Relaxed structures from a DFT study of these cases:
- solid C3H6NSb (SMILES [CH3][Sb]([CH3])[C]#N); molecular crystal
- gaseous C3H6NSb (SMILES [CH3][Sb]([CH3])[C]#N)

They can include metastable forms, forms that only their symmetry keeps from distorting, and reference structures, such as a clean host or a free molecule. Many lattices were held, and may come from another functional.

The crystal (C3H6NSb), relaxed in rev-vdW-DF2 with the lattice free:
{"group": "C2/c", "cell": {"a": 10.949, "b": 6.087, "c": 16.645, "beta": 108.47}, "sites": [["C", "8f", 0.0213, 0.1489, 0.6435], ["C", "8f", 0.155, 0.4704, 0.0829], ["C", "8f", 0.1739, 0.3617, 0.3228], ["H", "8f", 0.0099, 0.0248, 0.1572], ["H", "8f", 0.0633, 0.2405, 0.7027], ["H", "8f", 0.0722, 0.2187, 0.893], ["H", "8f", 0.0888, 0.368, 0.3441], ["H", "8f", 0.1678, 0.221, 0.2805], ["H", "8f", 0.182, 0.4849, 0.7902], ["N", "8f", 0.154, 0.2784, 0.0863], ["Sb", "8f", 0.1516, 0.162, 0.5682]]}

A free molecule (3 C, 6 H, 1 N and 1 Sb atoms), relaxed in rev-vdW-DF2:
11
pbc="F F F"
H 2.142 0.834 -0.572
H 1.872 -0.571 -1.65
H 0.61 0.703 -1.509
H -1.204 1.214 0.469
H -0.091 1.463 1.862
H -1.509 0.38 2.033
N -1.904 -2.238 -1.17
C -1.065 -1.74 -0.528
Sb 0.499 -0.933 0.699
C 1.388 0.145 -0.975
C -0.738 0.743 1.342
